Formula  Space group  Method  Remark  Formation energy [eV/atom]
Al2CO  I-42d  DFT (PBEsol)  -  -1.3
In1 Sb1 Te4  C2/m, #12  TM  doubtful: it includes the strain energy of another functional's geometry  -0.1